{"compound": "CaYPt2", "space_group": "P4/mmm", "system": "-1.5% uniaxial strain along [001]", "method": "rSCAN", "density of states within about 0.2 eV of the Fermi level [states/eV per atom]": 0.405, "mean Fermi velocity [10⁵ m/s]": 7.387}
{"compound": "SbO2At", "space_group": "Cmcm", "system": "+1% equibiaxial strain in (001)", "method": "rVV10", "remark": "doubtful", "density of states within about 0.2 eV of the Fermi level [states/eV per atom]": 0.538}
{"compound": "La2CdCu", "space_group": "Amm2", "method": "SG4", "density of states within about 0.2 eV of the Fermi level [states/eV per atom]": 1.101, "mean Fermi velocity [10⁵ m/s]": 2.453}
{"compound": "MnP-type nickel monosilicide", "space_group": "Pnma", "system": "uniaxial strain ∥ [001]: -1%", "method": "AM05", "density of states within about 0.2 eV of the Fermi level [states/eV per atom]": 0.239, "energy relative to the unstrained cell [meV/atom]": 0.553, "uniaxial stress, positive in tension [GPa]": -1.336}
{"compound": "Zr3Te2", "space_group": "I4/mmm", "method": "rev-vdW-DF2", "density of states within about 0.2 eV of the Fermi level [states/eV per atom]": 0.601}
{"compound": "Si5GeSn4", "space_group": "R3m", "system": "at 1 GPa", "method": "r²SCAN-L", "density of states within about 0.2 eV of the Fermi level [states/eV per atom]": 0.024}
{"compound": "ScZr4Zn", "space_group": "Cmmm", "method": "r²SCAN", "density of states within about 0.2 eV of the Fermi level [states/eV per atom]": 1.087}
{"compound": "BePbGe2P4", "space_group": "I-4", "method": "GGA-PBEsol", "density of states within about 0.2 eV of the Fermi level [states/eV per atom]": 0.478}